Calculated properties

We ran BEEF-vdW (VASP, free layers: 2, k points: 12, layers: 6) on oxygen on Pd(111) and found that its O adsorption energy at 1/4 ML is -1.11 eV and its change in work function at 1/4 ML is 0.62 eV.
We ran BEEF-vdW (Quantum ESPRESSO, free layers: 2, k points: 12, layers: 4) on O/Pt/Ir/Pt(111) at -2.5% strain and found that its O adsorption energy at 1/4 ML is -0.74 eV, its O adsorption energy from 1/4 to 1/2 ML is -0.176 eV, its O adsorption energy from 1/2 to 1 ML is 0.768 eV and its upright O vibration at 1/4 ML is 448 cm⁻¹.
When oxygen on a monolayer of Cu on Pd on Ru(0001) at +3.8% strain is calculated with PET-MAD (a learned potential), the O adsorption energy at 1/4 ML is -3.11 eV, the O adsorption energy from 1/4 to 1/2 ML is -2.26 eV, the O adsorption energy from 1/2 to 1 ML is -0.822 eV and the upright O vibration at 1/4 ML is 327 cm⁻¹.
When O on Pt/Pt/Nb(110) (ε = +2%) is calculated with BEEF-vdW (Quantum ESPRESSO, free layers: 2, layers: 4), the O adsorption energy at 1/4 ML is -1.69 eV, the O adsorption energy from 1/4 to 1/2 ML is -0.969 eV and the O adsorption energy from 1/2 to 1 ML is 0.0249 eV.
We ran PET-MAD (a learned potential) on O/Al/Ti/Al(111) at +1% strain and found that its O adsorption energy at 1/4 ML is -5.32 eV, its O adsorption energy from 1/4 to 1/2 ML is -5.50 eV, its O adsorption energy from 1/2 to 1 ML is -6.24 eV and its upright O vibration at 1/4 ML is 350 cm⁻¹.
When O on Ir/Ir/Rh(111) (ε = -3.7%) is calculated with BEEF-vdW (Quantum ESPRESSO), the O adsorption energy at 1/4 ML is -1.30 eV, the O adsorption energy from 1/4 to 1/2 ML is -0.821 eV, the change in work function at 1/4 ML is 0.49 eV and the upright O vibration at 1/4 ML is 503 cm⁻¹.
When O/Mo(110) at +6% strain is calculated with r2SCAN (our DFT code), the O adsorption energy at 1/4 ML is -4.23 eV, the O adsorption energy from 1/4 to 1/2 ML is -4.18 eV, the O adsorption energy from 1/2 to 1 ML is -3.60 eV and the upright O vibration at 1/4 ML is 444 cm⁻¹.
We ran PET-MAD (a learned potential) on O/Al/Li/Al(111) at +2% strain and found that its O adsorption energy at 1/4 ML is -5.43 eV, its O adsorption energy from 1/4 to 1/2 ML is -5.63 eV, its O adsorption energy from 1/2 to 1 ML is -6.29 eV and its upright O vibration at 1/4 ML is 323 cm⁻¹.
We ran r2SCAN (our DFT code, four layers) on oxygen on Ag(111) and found that its O adsorption energy at 1/4 ML is -0.456 eV, its O adsorption energy from 1/4 to 1/2 ML is 0.537 eV, its O adsorption energy from 1/2 to 1 ML is 1.61 eV, its change in work function at 1/4 ML is 1.2 eV and its upright O vibration at 1/4 ML is 389 cm⁻¹.
We ran r2SCAN (VASP, four layers) on oxygen adsorbed on Au(111) and found that its O adsorption energy at 1/4 ML is -0.145 eV, its change in work function at 1/4 ML is 0.60 eV and its upright O vibration at 1/4 ML is 386 cm⁻¹.
When O/Ni(111) at -3% strain is calculated with PET-MAD (a learned potential), the O adsorption energy at 1/4 ML is -3.42 eV, the O adsorption energy from 1/4 to 1/2 ML is -2.25 eV, the O adsorption energy from 1/2 to 1 ML is -0.285 eV and the upright O vibration at 1/4 ML is 571 cm⁻¹.
When oxygen on Sc(0001) at +1.4% strain is calculated with PET-MAD (a learned potential), the O adsorption energy at 1/4 ML is -7.58 eV, the O adsorption energy from 1/4 to 1/2 ML is -7.22 eV, the O adsorption energy from 1/2 to 1 ML is -7.21 eV and the upright O vibration at 1/4 ML is 392 cm⁻¹.
When O/Ni/Cu/Ni(111) at +2% strain is calculated with HSE06 (our DFT code), the O adsorption energy at 1/4 ML is -2.22 eV and the change in work function at 1/4 ML is 1.24 eV.
We ran the mean of r2SCAN and BEEF-vdW on oxygen on a monolayer of Ru on Rh on Ru(0001) at +1% strain and found that its O adsorption energy at 1/4 ML is -2.93 eV, its O adsorption energy from 1/4 to 1/2 ML is -2.49 eV, its O adsorption energy from 1/2 to 1 ML is -1.84 eV, its change in work function at 1/4 ML is 0.23 eV, its upright O vibration at 1/4 ML is 465 cm⁻¹ and its energy of swapping the top two layers under oxygen is 0.050 eV/atom.
When O/V(110) at -4.8% strain is calculated with BEEF-vdW (VASP, free layers: 2, layers: 4), the O adsorption energy at 1/4 ML is -4.69 eV, the O adsorption energy from 1/4 to 1/2 ML is -3.75 eV and the O adsorption energy from 1/2 to 1 ML is -2.67 eV.
When O/W(110) at +6% strain is calculated with PET-MAD (a learned potential), the O adsorption energy at 1/4 ML is -5.01 eV, the O adsorption energy from 1/4 to 1/2 ML is -5.02 eV, the O adsorption energy from 1/2 to 1 ML is -4.48 eV and the upright O vibration at 1/4 ML is 452 cm⁻¹.
We ran r2SCAN (our DFT code) on an O adlayer on a monolayer Ni film atop Zn on Cu(111) under an imposed strain of -2% and found that its O adsorption energy at 1/4 ML is -2.55 eV, its O adsorption energy from 1/4 to 1/2 ML is -1.63 eV, its O adsorption energy from 1/2 to 1 ML is 0.0382 eV, its change in work function at 1/4 ML is 0.68 eV and its upright O vibration at 1/4 ML is 478 cm⁻¹.
We ran PET-MAD (a learned potential) on oxygen on a monolayer of Al on Re on Al(111) and found that its O adsorption energy at 1/4 ML is -5.62 eV, its O adsorption energy from 1/4 to 1/2 ML is -5.43 eV, its O adsorption energy from 1/2 to 1 ML is -6.46 eV and its upright O vibration at 1/4 ML is 383 cm⁻¹.
When an O adlayer on a monolayer Ir film atop V on Pd(111) under an imposed strain of +2.5% is calculated with the mean of r2SCAN and BEEF-vdW, the O adsorption energy at 1/4 ML is -1.55 eV, the O adsorption energy from 1/4 to 1/2 ML is -0.962 eV, the O adsorption energy from 1/2 to 1 ML is -0.235 eV, the upright O vibration at 1/4 ML is 420 cm⁻¹ and the energy of swapping the top two layers under oxygen is -1.1 eV/atom.
We ran PET-MAD (a learned potential) on an O adlayer on a monolayer Be film on Ru(0001) under an imposed strain of -4.5% and found that its O adsorption energy at 1/4 ML is -6.02 eV, its O adsorption energy from 1/4 to 1/2 ML is -5.58 eV, its O adsorption energy from 1/2 to 1 ML is -6.52 eV and its upright O vibration at 1/4 ML is 537 cm⁻¹.
When an O adlayer on a monolayer Re film on Ag(111) under an imposed strain of -3% is calculated with PET-MAD (a learned potential), the O adsorption energy at 1/4 ML is -5.47 eV, the O adsorption energy from 1/4 to 1/2 ML is -4.31 eV, the O adsorption energy from 1/2 to 1 ML is -4.21 eV and the upright O vibration at 1/4 ML is 407 cm⁻¹.